First-principles data

[PBEsol] Yb4AgPt3Sb4 in P-43m: polycrystalline shear wave velocity = 1.821 km s⁻¹, θD from elastic constants = 211.9 K